{"compound": "intermetallic SrPtCu2", "space_group": "R3m", "method": "r2SCAN meta-GGA", "spectral width of the indefinite-permittivity range [eV]": 0.00, "mean interband ε″ (800–2500 nm)": 17}